* (010)-oriented GeSi<sub>5</sub> surface in P2/c, 10.9 Å layer with hydrogen surface passivation: HISS (remark: doubtful: the cell's symmetry or starting geometry may have kept it from a lower structure) electron affinity 3.5 eV
* barium neodymium cobalt oxide (BaNd<sub>2</sub>CoO<sub>5</sub>) in Immm, (100) face, 3.7-Å-thick slab: PBEsol+U electron affinity 2.5 eV
* RbLi2YCl6 in R-3, #148, (11-20)-oriented surface, 13.0 Å thick layer: r2SCAN+rVV10 electron affinity 2.4 eV
* (110)-oriented PdSeI<sub>2</sub> surface in P-1, 10.7-Å-thick slab: PBEsol electron affinity 5.1 eV
* NaMg2AlS4 in I-42m, (100) surface, 6.0 Å film: PBEsol electron affinity 3.7 eV
* SrBi2O6 in P63/mcm, (10-11) surface, 8.8 Å film: PBEsol electron affinity 6.2 eV
* SrWO4 in Cmc21, (110) surface, 11.2 Å film: PBEsol (remark: doubtful: the cells may differ in a second way, such as a distortion that only some of them made, so their differences needn't come from the stated change) electron affinity 2.8 eV
* (010)-oriented cotunnite-type europium(II) chloride surface, 4.4-Å-thick slab: HSE03 electron affinity 2.0 eV